Compound & Symmetry & System & Functional & Remark & Defect formation energy [eV] \\
\hline
tetragonal ordered Sn$_{0.125}$Si$_{0.375}$Ge$_{0.5}$ & P$\bar{4}$m2, tetragonal & neutral interstitial Si (Si$_{i}$), 32-atom supercell, referenced to the pure elements & r2SCAN & - & 4.09 \\
Li2Y & Fd-3m & neutral Li vacancy, 24-atom cell, Y-rich & MACE-MPA-0 (machine-learned potential) & - & 0.90 \\
Ge5Si11 & Pm & neutral Si-on-Ge antisite (site 2 of 5), 32-atom cell, Ge-rich & PBE & - & -0.09 \\
hexagonal ReRuB$_{4}$ & P$\bar{6}$m2, hexagonal & neutral C interstitial defect (C$_{i}$), 24-atom supercell, referenced to the pure elements & WC & doubtful: it includes the strain energy of another functional's geometry & 5.37 \\